First-principles data

barium zirconium titanium oxide (Ba8ZrTi7O24) (I4mm); DFT (r2SCAN); density ρ: 6.01 g/cm^3; energy above the convex hull of competing phases: 5 meV per atom; cohesive energy: 6.50 eV/atom
titanium beryllium phosphide (TiBeP) (P63/mmc); DFT (r2SCAN); density ρ: 4.07 g/cm^3; energy above the convex hull of competing phases: 169 meV per atom; cohesive energy: 4.67 eV/atom; D(E_F): 0.47 per eV per atom
scandium niobium oxide (ScNb3O6) (P63/mcm); DFT (PBEsol); density ρ: 5.97 g/cm^3; energy above the convex hull of competing phases: -80 meV per atom
tungsten indium arsenide (W17InAs2) (P4/mmm); DFT (r2SCAN); density ρ: 16.48 g/cm^3; energy above the convex hull of competing phases: 72 meV per atom; cohesive energy: 7.16 eV/atom; D(E_F): 0.46 per eV per atom
zincblende BePo (F-43m); r2SCAN+rVV10; density ρ: 7.25 g/cm^3; energy above the convex hull of competing phases: -105 meV per atom; cohesive energy: 3.28 eV/atom; vs expt.: density = 7.3 g/cm³ (sphalerite)
nickel iridium selenide (Ni3IrSe8) (R-3); DFT (r2SCAN); density ρ: 7.65 g/cm^3; energy above the convex hull of competing phases: 26 meV per atom; cohesive energy: 3.76 eV/atom; D(E_F): 0.35 per eV per atom
yttrium iodide (YI2) (P-3m1); r2SCAN+rVV10; density ρ: 5.31 g/cm^3; energy above the convex hull of competing phases: 70 meV per atom; cohesive energy: 3.84 eV/atom; D(E_F): 0.59 per eV per atom
magnesium zinc ruthenium oxide (Mg31Zn8RuO40) (P4/m); DFT (r2SCAN); density ρ: 4.45 g/cm^3; energy above the convex hull of competing phases: 36 meV per atom; cohesive energy: 4.93 eV/atom
SrVSi2O6 (C2/c); r2SCAN+U; density ρ: 4.07 g/cm^3
zirconium sulfide (Zr2S) (Pnnm); r2SCAN+rVV10; density ρ: 6.41 g/cm^3; energy above the convex hull of competing phases: -11 meV per atom; cohesive energy: 6.30 eV/atom; D(E_F): 0.55 per eV per atom
palladium lead antimonide (Pd5PbSb) (I4/mmm); DFT (LDA); density ρ: 12.42 g/cm^3; D(E_F): 0.42 per eV per atom
potassium lead titanium oxide (K2Pb2Ti2O7) (P-3); DFT (r2SCAN); density ρ: 4.76 g/cm^3; energy above the convex hull of competing phases: -3 meV per atom; cohesive energy: 5.22 eV/atom
Li2Ni2B (Immm); DFT (r2SCAN); density ρ: 4.16 g/cm^3; energy above the convex hull of competing phases: 60 meV per atom; cohesive energy: 3.89 eV/atom; D(E_F): 0.20 per eV per atom
SrLaTe2 (P4/mmm); r2SCAN+rVV10; density ρ: 5.73 g/cm^3; energy above the convex hull of competing phases: 34 meV per atom; cohesive energy: 4.70 eV/atom; D(E_F): 0.40 per eV per atom
silver magnesium gallium telluride (AgMg3GaTe5) (C222); r2SCAN+rVV10; density ρ: 4.60 g/cm^3; energy above the convex hull of competing phases: 22 meV per atom; cohesive energy: 3.13 eV/atom
Cu2ZnSiS4 (P-421m); DFT (r2SCAN); density ρ: 4.03 g/cm^3; energy above the convex hull of competing phases: 24 meV per atom; cohesive energy: 3.87 eV/atom; vs expt.: Cu2ZnSiS4 (orthorhombic wurtz-stannite, Pmn21): density = 3.97 g/cm³ (calculated from X-ray cell)
TiO(SO4) (P4/n); r2SCAN+U; density ρ: 3.36 g/cm^3; energy above the convex hull of competing phases: 39 meV per atom; vs expt.: TiO(SO4) (phase not stated): density = 2.96 g/cm³
bismuth telluride (Bi2Te3) (P-3c1); optB86b-vdW; density ρ: 7.29 g/cm^3; energy above the convex hull of competing phases: 18 meV per atom; vs expt.: Bi2Te3 (rhombohedral, R-3m): density = 7.7 g/cm³ (293 K)
rhodium cadmium zinc antimonide (Rh8CdZn7Sb8) (R-3m); r2SCAN+rVV10; density ρ: 8.88 g/cm^3; energy above the convex hull of competing phases: 72 meV per atom; cohesive energy: 3.81 eV/atom; D(E_F): 0.38 per eV per atom
CsRbKSnBS5 (P-1); r2SCAN+rVV10; density ρ: 3.15 g/cm^3; energy above the convex hull of competing phases: 17 meV per atom; cohesive energy: 3.84 eV/atom
calcium iridium tantalum oxide (Ca2IrTaO6) (P21/c); DFT (r2SCAN); density ρ: 7.73 g/cm^3; energy above the convex hull of competing phases: 43 meV per atom; cohesive energy: 6.31 eV/atom
LiCaMg4Cr4Si5O20(AsO4) (I-4c2); r2SCAN+U; density ρ: 3.90 g/cm^3
scandium zirconium nitride (ScZr2N3) (P63mc); DFT (r2SCAN); density ρ: 6.30 g/cm^3; energy above the convex hull of competing phases: 5 meV per atom; cohesive energy: 7.01 eV/atom; D(E_F): 0.13 per eV per atom
CsLaTa2O7 (Pmc21); DFT (r2SCAN); density ρ: 7.17 g/cm^3; energy above the convex hull of competing phases: -2 meV per atom; cohesive energy: 6.89 eV/atom